Calculated properties

* VZrSe₄ (space group P2/m): vdW-DF net magnetization 0.2 μB/atom
* NiCoFe₂Ge₈ (space group Immm): LDA calculated energy band gap 0.0 eV
* VTiHfSe₆ (space group Cm), -3% axial strain in the [010] direction: HSE06+D3(BJ) net magnetization 0.2 μB/atom
* Ge₂SnS₂Te (space group P3m1): SCAN (remark: doubtful: it includes the strain energy of another functional's geometry) E_f -0.2 eV per atom
* TaNaI₆ (space group C2/m), biaxial ε_∥ = -2%, (010) plane: r²SCANh calculated minimum direct energy gap 1.833 eV
* GaIn₄B₂P₇ (space group Imm2): PBEsol strong-absorption onset (α = 10 μm⁻¹) 1.995 eV, power reflection coefficient at 589 nm 39.64 %, index of refraction at 589 nm 4.312, 589 nm extinction coefficient 0.597, index of refraction at 193 nm 1.221, 193 nm extinction coefficient 2.578
* MnLiNaS₂ (space group Cm): LDA (remark: doubtful: it includes the strain energy of another functional's geometry) E_f -0.9 eV per atom
* Al₂ZnW (space group I4̄m2): LDA average DOS within approximately ±0.2 eV of the Fermi level 0.135 states/eV per atom
* Zn₃CdS₂Se₂ (space group Cmm2), cell parameters taken from PbZn₃S₂Se₂: r²SCAN hole effective mass m_h* harmonically averaged over directions 0.377 m_e
* γ-FeSi₂: MACE-MPA-0 (machine-learned potential) bulk elastic modulus 146 GPa [measured: FeSi2 (Cmce): bulk modulus 243.5 GPa]
* Sc5TiRu8In2 (space group P2/m): HSE06 calculated energy band gap 0.0 eV
* Ga₇InSe₇S (space group P3m1), 1.5 GPa: rev-vdW-DF2 volume 24 Å³ per atom
* BiSe2 (space group Ibam): r²SCAN average DOS within approximately ±0.4 eV of the Fermi level 0.231 states/eV per atom
* Cu₇Nb (space group Fm3̄m), biaxial ε_∥ = +1.6%, (001) plane: r²SCAN (remark: doubtful) average DOS within approximately ±0.2 eV of the Fermi level 0.448 states/eV per atom, maximum local spin moment 1.053 μ_B
* MnScCsI₆ (space group P312), biaxial ε_∥ = -1.5%, (0001) plane: PBEsol calculated energy band gap 1.6 eV
* Re₂Nb₂Se₅Te₃ (space group P3m1): HSE06 net magnetization 0.2 μB/atom
* AgInAl2O4 (space group P-6m2): MACE-MPA-0 (machine-learned potential) minimum optical phonon frequency ω_min at the Γ point (imaginary modes negative) 53.88 cm^-1
* Ni₂IrTiGe₂ (space group P4mm): r²SCAN bulk elastic modulus 194 GPa
* InAlAsSb (space group Pmc21), on the lattice of InAlPSb: HSE06 calculated minimum direct energy gap 1.149 eV
* InFe₆Sb (space group P4/mmm), biaxial ε_∥ = +2.4%, (001) plane: PBEsol average DOS within approximately ±0.2 eV of the Fermi level 0.911 states/eV per atom, near-E_F spin polarization -39.61 %, maximum local spin moment 2.418 μ_B, MAE (positive for easy axis) -0.107 meV atom⁻¹, uniaxial magnetocrystalline anisotropy constant K_u (positive for easy axis) -1.295 MJ/m³, μ_orb of the most magnetic element 0.063 μ_B
* CuAg₃Co₃Rh (space group P4̄m2): BEEF-vdW net magnetization 0.7 μB/atom
* Mg2Pt2Ga (space group Immm): r²SCAN volume 17 Å³ per atom
* CS₂ (space group P4₂/mnm): optB88-vdW volume 26 Å³ per atom
* SiBr₄ (space group C2/c): r²SCAN+D3(BJ) median energy of optical excitations 9.469 eV